DFT results

- Sn2GeSi (space group #25), at 2 GPa: DFT (r2SCAN) electronic DOS in a window of about ±0.2 eV centered on the Fermi energy 0.030 states/eV per atom
- NaLi2LaBi2 (space group #164), on the lattice of NaLi2LaSb2: DFT (r2SCAN) calculated lowest direct band-gap energy E_dir 1.153 eV
- ScZn2 (space group #74), on the lattice of TmZn2: hybrid DFT (HSE06) calculated bandgap energy 0.00 eV
- Sc3Al2GaN6 (space group #156): PET-MAD-S 1.6 (machine-learned potential) elastic tensor component C44 66.22 GPa, ν_H 0.325, longitudinal wave speed c_L in a polycrystal 8.127 km/s, isotropic aggregate V_S 4.139 km/s, θ_D from the mean sound velocity 594.3 K
- MgHgS2 (space group P3m1): PET-MAD-S 1.6 (machine-learned potential) E_f -0.94 eV/atom
- ScMnNiPt (space group #216), on the lattice of ScMnRhPt: DFT (r2SCAN) calculated bandgap energy 0.00 eV
- HfRu2Si2 (space group #139): PBEsol+DMFT largest long-lived d-shell local moment in the paramagnetic state 0.000 μB, instantaneous d-shell moment (maximum over sites) 1.411 μB, quasiparticle mass enhancement 1.062
- Ca2PtGaO6 (space group R-3), at 12 GPa: MACE-MPA-0 (machine-learned potential) (remark: without LO-TO splitting) highest optical phonon frequency at Γ 731 1/cm
- BaRuRhP2 (space group #119): DFT (r2SCAN) electronic DOS in a window of about ±0.2 eV centered on the Fermi energy 0.331 states/eV per atom
- HgZn7S6Te2 (space group #156): DFT (PBEsol) G_VRH 26.62 GPa, polycrystalline Young's modulus (Hill) 70.29 GPa, elastic tensor component C11 100.6 GPa, elastic tensor component C12 49.87 GPa, elastic tensor component C13 40.50 GPa, elastic tensor component C33 125.0 GPa
- Sr2PdO4 (space group #65): hybrid DFT (HSE06) calculated lowest direct band-gap energy E_dir 2.699 eV
- CaMg3P2N6 (space group #1): HLE17 calculated lowest direct band-gap energy E_dir 4.595 eV
- KAg2SbSe4 (space group #121), -0.5% biaxial strain in the (100) plane: DFT (r2SCAN) (remark: without LO-TO splitting) highest optical phonon frequency at Γ 249 1/cm
- Al2PSb (space group Pmc21), at 4 GPa: PET-MAD-S 1.6 (machine-learned potential) κ_l,avg (300 K) 28.52 W/mK, Tr(κ_L)/3 at 300 K with zero isotopic mass variance 28.95 W/mK
- LaZr3Al8 (space group #156): DFT (PBEsol) E_f -0.48 eV/atom
- CaMgSe2 (space group #160): PET-MAD-S 1.6 (machine-learned potential) average volume per atom 23.4 Å^3/atom